Computed values

Crystal  Symmetry  System  Functional  Remark  Result
K2In2I5Br  P1  -  DFT (r2SCAN)  -  formation energy from the elements -1.2 eV per atom
Sc6HfZrO2  Cm  -  DFT (r2SCAN)  -  polycrystalline shear wave velocity 3.127 km s⁻¹; θD from elastic constants 388.0 K
AgNCO  P21/m  Ag-site Ta, 1 in 8  vdW-DF2  doubtful: it includes the strain energy of another functional's geometry  ΔE_sub 1.5 eV
Pd8Au3 (001)  C2/m  9.7 Å film  DFT (r2SCAN)  -  nearest-neighbor distance averaged over all atoms 2.714 Å; film thickness (nucleus to nucleus) 8.486 Å; minimum nearest-neighbour distance 2.667 Å
Sc2MnNiO6  P21/c  (010) surface, 10.7 Å film  HISS  not the ground state  VBM depth below vacuum 7.5 eV
Nb6CN2  -  (10-10) film, about 9 Å thick (on the ordered crystal's own axes), with W for the outermost Nb  optB88-vdW  -  density of states within about 0.2 eV of the Fermi energy 0.631 states/eV per atom
MgLa2Zn  Fm-3m  -  DFT (PBEsol)  -  density of states within about 0.2 eV of the Fermi energy 0.953 states/eV per atom; average Fermi velocity 3.767 10⁵ m/s; Voigt–Reuss–Hill shear modulus 23.23 GPa; E_VRH 59.09 GPa; C11 57.28 GPa; C12 36.13 GPa
Cs2RhF4Cl2 (100)  I4/mmm  13.8 Å film  DFT (PBEsol)  -  surface energy γ 0.1 J/m2